Calculated properties

Cu2S [P43212], -0.5% uniaxial strain along [110]
functional: DFT (r2SCAN)
remark: doubtful
hole effective mass mh* harmonically averaged over directions: 1.012 m0
observed: unstrained Cu2S (α, orthorhombic): hole mass = 1.8 m_e

monoclinic Pb4S2SeTe [Pm], (100) biaxial strain, ε∥ = +2.25%, ε⊥ = 0
functional: r²SCAN+rVV10
hole effective mass mh* harmonically averaged over directions: 0.309 m0
E_strain: 8.335 meV atom⁻¹
mean in-plane normal stress in the tension-positive convention: 1.930 GPa

orthorhombic Cs2LiVS4 [Fddd], uniaxial strain ε = +1.2% along [010]
functional: DFT (LDA)
hole effective mass mh* harmonically averaged over directions: 1.894 m0
E_strain: 0.220 meV atom⁻¹
stress along the uniaxial loading direction (positive for tension): 0.211 GPa

delafossite CuInO2 [R-3m], -1% biaxial strain in the (10-10) plane
functional: DFT-PBEsol
remark: doubtful
hole effective mass mh* harmonically averaged over directions: 2.682 m0

cubic Rb4ZrSe4 [P-43m], biaxially strained by -1% in the (110) plane
functional: DFT-PBEsol
remark: doubtful
hole effective mass mh* harmonically averaged over directions: 4.787 m0

tetragonal Ga2Al2PAs3 [P-4m2], biaxially strained by +0.5% in the (001) plane
functional: r²SCAN+D3(BJ)-ATM
hole effective mass mh* harmonically averaged over directions: 0.221 m0

orthorhombic TiGeSi2O8 [Immm], (100) biaxial strain, ε∥ = +2%, ε⊥ = 0
functional: rSCAN
hole effective mass mh* harmonically averaged over directions: 1.606 m0
E_strain: 11.67 meV atom⁻¹
mean in-plane normal stress in the tension-positive convention: 10.54 GPa

cubic Pb2ZrSnO6 [Fm-3m]
functional: DFT (r2SCAN)
remark: doubtful
hole effective mass mh* harmonically averaged over directions: 0.823 m0

In2Ge2O7 [Fd-3m], -0.5% biaxial strain in the (110) plane
functional: DFT (r2SCAN)
remark: doubtful
hole effective mass mh* harmonically averaged over directions: 1.827 m0

orthorhombic HfTi3O8 [C222]
functional: GLLB-SC
remark: doubtful
hole effective mass mh* harmonically averaged over directions: 3.383 m0

monoclinic InBAl2As4 [Pm], uniaxial strain ε = -1.6% along [100]
functional: rev-vdW-DF2
hole effective mass mh* harmonically averaged over directions: 0.174 m0

PbCd5S2Se4 [Cm], +1.5% uniaxial strain along [010]
functional: DFT (LDA)
remark: doubtful
hole effective mass mh* harmonically averaged over directions: 0.856 m0